Simulation summary

| compound | symmetry | case | functional | result |
|---|---|---|---|---|
| Al1 Ga1 O6 Sc2 | No. 187 | uniaxial strain ∥ [0001]: -1.6% | DFT-PBEsol | unit-cell edge length a 3.271 Å; c lattice constant 11.42 Å; mass per unit volume 4.434 g cm⁻³; ⟨d_NN⟩ 1.930 Å; d_min(Ga–first shell) 1.889 Å; longest Ga bond length in the first coordination shell 1.942 Å |
| ZrSiC2 | P63mc | - | DFT-PBEsol | unit-cell edge length a 3.357 Å; c lattice constant 10.82 Å; mass per unit volume 4.507 g cm⁻³; ⟨d_NN⟩ 1.951 Å; d_min(Si–first shell) 1.856 Å; longest Si bond length in the first coordination shell 2.003 Å |
| C1 Cr2 N1 | No. 187 | - | DFT-PBEsol | unit-cell edge length a 2.667 Å; c lattice constant 10.31 Å; mass per unit volume 6.798 g cm⁻³; ⟨d_NN⟩ 2.004 Å; d_min(Cr–first shell) 1.989 Å; longest Cr bond length in the first coordination shell 2.018 Å |
| ordered PtGe0.5Si0.5 | No. 31 | +1% isotropic strain within the (010) plane | DFT-PBEsol | unit-cell edge length a 3.663 Å; lattice parameter b 5.647 Å; c lattice constant 6.061 Å; mass per unit volume 13.01 g cm⁻³; ⟨d_NN⟩ 2.454 Å; d_min(Pt–first shell) 2.417 Å |